{"formula": "Sr6Te3S2Se", "sg": "C2", "xc": "HSE06", "energy of mixing from Sr6S5Se and Sr6Te5Se in the C2/m structure [meV/atom]": 37.50}